crystal & symmetry & method & result \\
\hline
yttrium palladium oxide Y$_{3}$PdO$_{6}$ & R$\bar{3}$, #148 & r2SCAN & mean Bader charge on yttrium atoms 2.22 e; mean Bader charge on palladium atoms 1.23 e; mean Bader charge on oxygen atoms -1.31 e \\
potassium ruthenium oxide KRu$_{2}$O$_{6}$ & P$\bar{3}$1m, #162 & r2SCAN & mean Bader charge on potassium atoms 0.90 e; mean Bader charge on ruthenium atoms 2.17 e; mean Bader charge on oxygen atoms -0.87 e \\
HfZr$_{2}$IrAu$_{2}$In$_{3}$ & Amm2, #38 & r2SCAN & mean Bader charge on hafnium atoms 1.73 e; mean Bader charge on zirconium atoms 1.66 e; mean Bader charge on iridium atoms -1.83 e; mean Bader charge on gold atoms -1.93 e; mean Bader charge on indium atoms 0.22 e \\
CeCr(AsO4)2 & P-3 & r2SCAN+U & mean Bader charge on cerium atoms 2.27 e; mean Bader charge on chromium atoms 1.96 e; mean Bader charge on arsenic atoms 2.83 e; mean Bader charge on oxygen atoms -1.24 e \\
yttrium iridium silicide Y$_{4}$IrSi$_{3}$ & Pmm2, #25 & r2SCAN & mean Bader charge on yttrium atoms 1.57 e; mean Bader charge on iridium atoms -2.37 e; mean Bader charge on silicon atoms -1.31 e \\
Ge$_{3}$VCl$_{9}$ & Cc, #9 & r2SCAN+U+rVV10 & mean Bader charge on germanium atoms 1.17 e; mean Bader charge on vanadium atoms 1.75 e; mean Bader charge on chlorine atoms -0.58 e \\
intermetallic Ba$_{3}$SrGa & P4$_{2}$/mnm, #136 & r2SCAN & mean Bader charge on barium atoms 0.53 e; mean Bader charge on strontium atoms 0.10 e; mean Bader charge on gallium atoms -1.69 e \\
Sr3Ag & P4/mmm & r2SCAN & mean Bader charge on strontium atoms 0.58 e; mean Bader charge on silver atoms -1.73 e \\
intermetallic WRh$_{8}$ & I4/mmm, #139 & r2SCAN & mean Bader charge on tungsten atoms 1.22 e; mean Bader charge on rhodium atoms -0.15 e \\
scandium magnesium zirconium oxide ScMgZr$_{2}$O & P4/mmm, #123 & r2SCAN & mean Bader charge on scandium atoms 1.03 e; mean Bader charge on magnesium atoms 1.42 e; mean Bader charge on zirconium atoms -0.42 e; mean Bader charge on oxygen atoms -1.61 e \\
intermetallic Y$_{2}$Pd$_{2}$Al & Immm, #71 & r2SCAN & mean Bader charge on yttrium atoms 1.63 e; mean Bader charge on palladium atoms -1.88 e; mean Bader charge on aluminum atoms 0.49 e \\
cesium rubidium rhodium fluoride Cs$_{2}$RbRhF$_{6}$ & Fm$\bar{3}$m, #225 & r2SCAN & mean Bader charge on cesium atoms 0.93 e; mean Bader charge on rubidium atoms 0.90 e; mean Bader charge on rhodium atoms 1.65 e; mean Bader charge on fluorine atoms -0.73 e \\
Na$_{3}$Fe(AsO$_{4}$)(BO$_{3}$) & P2$_{1}$/m, #11 & r2SCAN+U & mean Bader charge on sodium atoms 0.89 e; mean Bader charge on iron atoms 1.96 e; mean Bader charge on boron atoms 2.39 e; mean Bader charge on arsenic atoms 2.83 e; mean Bader charge on oxygen atoms -1.41 e \\
sodium dineptunate & C2/m, #12 & r2SCAN+U & mean Bader charge on sodium atoms 0.91 e; mean Bader charge on neptunium atoms 2.85 e; mean Bader charge on oxygen atoms -1.07 e \\
sodium calcium iridium chloride Na$_{2}$CaIrCl$_{8}$ & P2/m, #10 & r2SCAN+rVV10 & mean Bader charge on sodium atoms 0.88 e; mean Bader charge on calcium atoms 1.61 e; mean Bader charge on iridium atoms 1.27 e; mean Bader charge on chlorine atoms -0.58 e \\
nickel zirconium antimonide Ni$_{2}$ZrSb & P6$_{3}$/mmc, #194 & r2SCAN & mean Bader charge on nickel atoms -0.65 e; mean Bader charge on zirconium atoms 1.63 e; mean Bader charge on antimony atoms -0.33 e \\
intermetallic Y$_{3}$Au$_{7}$Ga$_{4}$ & C2/m, #12 & r2SCAN & mean Bader charge on yttrium atoms 1.81 e; mean Bader charge on gold atoms -0.93 e; mean Bader charge on gallium atoms 0.27 e \\
thallium lanthanum copper selenide TlLa$_{2}$CuSe$_{4}$ & Cmcm, #63 & r2SCAN+rVV10 & mean Bader charge on thallium atoms 0.63 e; mean Bader charge on lanthanum atoms 1.81 e; mean Bader charge on copper atoms 0.34 e; mean Bader charge on selenium atoms -1.15 e \\
thallium mercury uranium iodide Tl$_{2}$HgUI$_{6}$ & P1, #1 & r2SCAN+U & mean Bader charge on thallium atoms 0.63 e; mean Bader charge on mercury atoms 0.01 e; mean Bader charge on uranium atoms 2.03 e; mean Bader charge on iodine atoms -0.55 e \\
MgIn2F4 & C2/c & r2SCAN & mean Bader charge on magnesium atoms 1.79 e; mean Bader charge on indium atoms 0.86 e; mean Bader charge on fluorine atoms -0.88 e \\
calcium nickel silicide Ca$_{2}$Ni$_{3}$Si$_{2}$ & C2/m, #12 & r2SCAN & mean Bader charge on calcium atoms 1.34 e; mean Bader charge on nickel atoms -0.67 e; mean Bader charge on silicon atoms -0.33 e \\
indium plutonium oxide InPuO$_{4}$ & Cmmm, #65 & r2SCAN+U & mean Bader charge on indium atoms 2.03 e; mean Bader charge on plutonium atoms 2.65 e; mean Bader charge on oxygen atoms -1.17 e \\
CaIrGe$_{2}$Si & I4mm, #107 & r2SCAN & mean Bader charge on calcium atoms 1.43 e; mean Bader charge on iridium atoms -1.62 e; mean Bader charge on germanium atoms -0.01 e; mean Bader charge on silicon atoms 0.21 e \\
C$_{6}$H$_{8}$N$_{2}$O$_{2}$S & P$\bar{1}$, #2 & r2SCAN+rVV10 & mean Bader charge on carbon atoms 0.64 e; mean Bader charge on hydrogen atoms 0.13 e; mean Bader charge on oxygen atoms -1.22 e; mean Bader charge on nitrogen atoms -1.30 e; mean Bader charge on sulfur atoms 0.14 e \\